| Crystal | Symmetry | Case | Method | DFT-RPBE adsorption energy E_ads of H [eV] | E_ads of CO (RPBE) [eV] | RPBE adsorption energy of H relative to that of CO [eV] |
|---|---|---|---|---|---|---|
| (001) Th2In5Te2 surface | I4/mmm, #139 | slab: large | RPBE | 0.15 | -0.32 | 0.46 |